crystal & symmetry & functional & result \\
\hline
MgRh2In2 & P4/mbm & DFT-r2SCAN & bulk resistivity times mean free path along the axis where the product is largest 16.6 ×10⁻¹⁶ Ω m² \\
orthorhombic BiSnCa & Cmcm & r2SCAN+rVV10 & bulk resistivity times mean free path along the axis where the product is largest 16.3 ×10⁻¹⁶ Ω m² \\
orthorhombic NiLa$_{3}$ & Pnma & DFT-r2SCAN & bulk resistivity times mean free path along the axis where the product is largest 30.1 ×10⁻¹⁶ Ω m² \\
hexagonal Yb$_{5}$Ge$_{3}$ & P6$_{3}$/mcm & DFT-r2SCAN & bulk resistivity times mean free path along the axis where the product is largest 76.0 ×10⁻¹⁶ Ω m²; spin polarisation of the current 53 % \\
tetragonal Ga$_{2}$Mg$_{2}$La & I4/mmm & DFT-r2SCAN & bulk resistivity times mean free path along the axis where the product is largest 26.1 ×10⁻¹⁶ Ω m² \\
CaRh2In9 & P6/mmm & DFT-r2SCAN & bulk resistivity times mean free path along the axis where the product is largest 27.6 ×10⁻¹⁶ Ω m² \\
rhombohedral Pd$_{3}$Ni$_{3}$S$_{8}$ & R$\bar{3}$m & DFT-r2SCAN & bulk resistivity times mean free path along the axis where the product is largest 24.3 ×10⁻¹⁶ Ω m²; spin polarisation of the current 38 % \\
tetragonal Pd$_{4}$MgCa$_{2}$Si$_{3}$ & P$\bar{4}$m2 & DFT-r2SCAN & bulk resistivity times mean free path along the axis where the product is largest 20.0 ×10⁻¹⁶ Ω m² \\
triclinic Pd$_{13}$As$_{2}$ & P$\bar{1}$ & DFT-r2SCAN & bulk resistivity times mean free path along the axis where the product is largest 17.5 ×10⁻¹⁶ Ω m² \\
tetragonal Ga$_{2}$ZnMgSr & I$\bar{4}$m2 & DFT-r2SCAN & bulk resistivity times mean free path along the axis where the product is largest 16.5 ×10⁻¹⁶ Ω m² \\
tetragonal IrNi$_{2}$Hf$_{2}$ & P4/mbm & DFT-r2SCAN & bulk resistivity times mean free path along the axis where the product is largest 12.3 ×10⁻¹⁶ Ω m² \\
Y2FeIr4Ge3 & P-4m2 & DFT-r2SCAN & bulk resistivity times mean free path along the axis where the product is largest 47.3 ×10⁻¹⁶ Ω m² \\
tetragonal Cu$_{4}$ZrSi$_{2}$ & P4$_{2}$/mnm & DFT-r2SCAN & bulk resistivity times mean free path along the axis where the product is largest 17.1 ×10⁻¹⁶ Ω m² \\
monoclinic Al$_{2}$Ba$_{2}$Ge$_{3}$ & C2/m & DFT-r2SCAN & bulk resistivity times mean free path along the axis where the product is largest 112 ×10⁻¹⁶ Ω m² \\
monoclinic Mn$_{2}$CrV$_{8}$ & C2/m & DFT-r2SCAN & bulk resistivity times mean free path along the axis where the product is largest 14.8 ×10⁻¹⁶ Ω m² \\
monoclinic Hf$_{5}$MgN$_{6}$ & C2/m & DFT-r2SCAN & bulk resistivity times mean free path along the axis where the product is largest 16.6 ×10⁻¹⁶ Ω m² \\